Simulation summary

Compound; Symmetry; Case; Theory; Result
ordered Cd0.5Hg0.5S; P3m1, #156; -; PET-OMat-S (machine-learned potential); bulk modulus 51 GPa
TiHfCN; Pm, #6; +0.8% uniaxial strain along [001]; MACE-MPA-0 (machine-learned potential); atomic volume 11 Å^3/atom
Zr3Ti2Si3 (zirconium titanium silicide); P6_3/mcm, #193; -; DFT (r2SCAN); N(E) within ~0.4 eV of EF 0.539 states/eV per atom
In4Al3P7 (indium aluminum phosphide); R3m, #160; -; GFN1-xTB (tight binding); bulk modulus 69 GPa
CoPtCu2 intermetallic; P2/m, #10; -; EAM (force field); lowest zone-center optical phonon frequency (negative if imaginary) 83.75 1/cm
FeGeO3; C2/c, #15; -; DFT (r2SCAN); "N(E) within ~0.4 eV of EF 0.102 states/eV per atom; spin polarization near the Fermi level -90.78 %; highest spin magnetic moment among all atomic sites 3.434 Bohr magnetons"
Lu2TaNbO8 (lutetium tantalum niobium oxide); P2, #3; +1.2% biaxial strain in the (010) plane; DFT (PBE); "a-axis lattice constant 5.150 angstrom; unit cell dimension b 5.409 angstrom; lattice constant c 5.328 angstrom; theoretical density 8.454 g/cm3; avg. NN distance rNN 1.984 angstrom; minimum first-shell distance around Nb 1.868 angstrom"
In3AlGa2As6 (indium aluminum gallium arsenide); P31m, #157; -; PET-OMAD-S (machine-learned potential); "modulus of rigidity (Hill average) 29.35 GPa; aggregate Young's modulus Y (VRH) 75.57 GPa; elastic stiffness c11 99.57 GPa; elastic stiffness c12 44.26 GPa; elastic stiffness c13 31.23 GPa; elastic stiffness c33 121.1 GPa"